DFT results

## an adlayer of vtms on Al/Cu-terminated η2-CuAl(001) (axes b < c < a), 1.23 nm² cell, vtms: vinyltrimethylsilane, SiC5H12
optB88-vdW//rev-vdW-DF2 results
remark: not checked against measurements; the surface itself rearranges; a forced packing, past saturation
E_ads per adsorbate at 4.1 nm⁻² (average, negative = bound): -0.33 eV